Formula & Case & Functional & Remark & Result \\
\hline
SF6 adsorbed on a free sheet of graphene & coverage 0.77 per nm², intact & r²SCAN+rVV10 & - & adsorbate charge state from Bader charge analysis (net charge, electron gain negative) -0.02 e; Φ(with adsorbate) − Φ(without adsorbate) -0.02 eV \\
adsorbed Mo(C$_{6}$H$_{6}$)$_{2}$ on the hydroxylated (-111) surface of monoclinic HfO$_{2}$, with 2.3 terminal and 2.3 bridging OH groups per nm² & molecularly adsorbed at 0.76 per nm² & r²SCAN+rVV10 & - & adsorbate charge state from Bader charge analysis (net charge, electron gain negative) 0.04 e; E$_{vac}$(after adsorption) − E$_{vac}$(before adsorption) -0.37 eV \\
Mo(110) with adsorbed CCCCHO & - & rev-vdW-DF2 & - & sum of net atomic Bader charges over the adsorbate -2.22 e; work-function difference between the surface with and without the adsorbate, one adsorbate per 1.12 nm² -0.09 eV; top harmonic vibrational frequency of the adsorbed species 3048 cm⁻¹ \\
Al(N(CH3)3) adsorbed on Co(0001) & - & rev-vdW-DF2 & - & sum of net atomic Bader charges over the adsorbate 1.45 e; work-function difference between the surface with and without the adsorbate, one adsorbate per 0.85 nm² -2.63 eV; top harmonic vibrational frequency of the adsorbed species 3036 cm⁻¹ \\
Ru(C2H5)Cp(CO)2 adsorbed on Ru(0001) precovered with 5.0 O per nm² & simulation cell of 1.59 nm² in the surface plane & rev-vdW-DF2 & - & sum of net atomic Bader charges over the adsorbate -0.48 e; change in surface work function after adsorption -0.95 eV; top harmonic vibrational frequency of the adsorbed species 3164 cm⁻¹ \\
cyclic adsorbate cyclo[CCH$_{2}$CH$_{2}$CH(O)CHCH$_{2}$CH$_{2}$CH] on a Rh(211) slab & - & rev-vdW-DF2 & - & sum of net atomic Bader charges over the adsorbate -0.59 e; work-function difference between the surface with and without the adsorbate, one adsorbate per 1.07 nm² -0.68 eV; top harmonic vibrational frequency of the adsorbed species 2989 cm⁻¹ \\
Mo(NMe2)4 adsorbed on amorphous SiO2 with 4.1 Si-CH3 per nm² & molecularly adsorbed at 0.69 per nm² & r²SCAN+rVV10 & one small patch, and a learned potential made the glass & adsorbate charge state from Bader charge analysis (net charge, electron gain negative) 0.01 e; E$_{vac}$(after adsorption) − E$_{vac}$(before adsorption) 0.02 eV \\
bromine adatom on hydrogen-terminated silicon (100)-(2×1) with one hydrogen atom on each dimer atom & 0.85 adsorbates per nm² & r²SCAN+rVV10 & a bond of the surface opens & adsorbate charge state from Bader charge analysis (net charge, electron gain negative) -0.71 e; E$_{vac}$(after adsorption) − E$_{vac}$(before adsorption) 0.16 eV; size of the Hirshfeld-partitioned spin moment on the adsorbed species 0.01 μB \\
atomic N adsorbed on fluorinated rutile SnO2(110), with 4.7 terminal F and 4.7 bridging F per nm² & 0.78 adsorbates per nm² & r²SCAN+rVV10 & at best metastable, as a reacted form is lower in r2SCAN+rVV10 & adsorbate charge state from Bader charge analysis (net charge, electron gain negative) 0.01 e; E$_{vac}$(after adsorption) − E$_{vac}$(before adsorption) -0.04 eV; size of the Hirshfeld-partitioned spin moment on the adsorbed species 2.92 μB \\
CH3OH adsorbed on Ir(211) precovered with 1.6 hfac per nm² & 1.82 nm² cell, hfac: hexafluoroacetylacetonate & rev-vdW-DF2 & - & sum of net atomic Bader charges over the adsorbate 0.15 e; change in surface work function after adsorption -0.47 eV; top harmonic vibrational frequency of the adsorbed species 3622 cm⁻¹ \\
GeCl$_{4}$ precursor or reactant on an unpassivated cubic TaN (100) surface, distorted & molecularly adsorbed at 0.65 per nm² & r²SCAN+rVV10 & partly dissociated, with a bond stretched by over 18%; the thin slab distorts; the surface is metastable, as it has a lower form; at best metastable, as a reacted form is lower in r2SCAN+rVV10 & adsorbate charge state from Bader charge analysis (net charge, electron gain negative) -1.44 e; Φ(with adsorbate) − Φ(without adsorbate) 0.85 eV \\
adsorbed CHCHC on Si–Ti-terminated C54-TiSi$_{2}$(131) (lattice constants ordered a < b < c) & - & rev-vdW-DF2 & - & sum of net atomic Bader charges over the adsorbate -2.33 e; work-function difference between the surface with and without the adsorbate, one adsorbate per 1.11 nm² -0.03 eV; top harmonic vibrational frequency of the adsorbed species 3016 cm⁻¹ \\
CHCCH adsorbed on the Co/Si-terminated CoSi$_{2}$(110) surface & - & rev-vdW-DF2 & - & sum of net atomic Bader charges over the adsorbate -1.54 e; work-function difference between the surface with and without the adsorbate, one adsorbate per 1.21 nm² -0.27 eV; top harmonic vibrational frequency of the adsorbed species 3064 cm⁻¹ \\
CH3CCHCCH3 adsorbed on Al-terminated θ-CuAl2(001) & - & rev-vdW-DF2 & - & sum of net atomic Bader charges over the adsorbate -2.24 e; work-function difference between the surface with and without the adsorbate, one adsorbate per 1.46 nm² -0.19 eV; top harmonic vibrational frequency of the adsorbed species 2960 cm⁻¹ \\
adsorbed N$_{2}$O on amorphous Al$_{2}$O$_{3}$ at an OH coverage of 7.2 groups per nm² & molecularly adsorbed at 0.90 per nm² & r²SCAN+rVV10 & one small patch, and a learned potential made the glass; the surface is metastable, as it has a lower form & adsorbate charge state from Bader charge analysis (net charge, electron gain negative) -0.02 e; E$_{vac}$(after adsorption) − E$_{vac}$(before adsorption) 0.07 eV \\
clean TiN(100) with adsorbed CO$_{2}$ & molecularly adsorbed at 0.86 per nm² & r²SCAN+rVV10 & - & adsorbate charge state from Bader charge analysis (net charge, electron gain negative) -0.50 e; Φ(with adsorbate) − Φ(without adsorbate) 0.83 eV \\
SiI2CH3 adsorbed on Si-terminated ZrSi2(021) (axes c < a < b) & - & rev-vdW-DF2 & - & sum of net atomic Bader charges over the adsorbate -0.34 e; work-function difference between the surface with and without the adsorbate, one adsorbate per 0.92 nm² -0.60 eV; top harmonic vibrational frequency of the adsorbed species 3024 cm⁻¹ \\